Simulation summary

Mo4Sb (No. 129) / r²SCAN / density 9.38 g/cm3 / decomposition energy ΔEd (compound minus competing phases) 39 meV per atom / cohesive energy (E_coh) 4.97 eV/atom / electronic DOS g(EF) 0.38 per eV per atom
PaNiTe (No. 129) / r²SCAN / density 9.37 g/cm3 / decomposition energy ΔEd (compound minus competing phases) 206 meV per atom / cohesive energy (E_coh) 4.96 eV/atom / electronic DOS g(EF) 0.47 per eV per atom
PbBrCl3 (No. 107) / rev-vdW-DF2 / density 4.51 g/cm3 / decomposition energy ΔEd (compound minus competing phases) 283 meV per atom
wolframite-type MgWO4 (P2/c) / r²SCAN / density 6.89 g/cm3 / decomposition energy ΔEd (compound minus competing phases) -99 meV per atom / cohesive energy (E_coh) 6.16 eV/atom; vs experiment: density = 6.89 g/cm³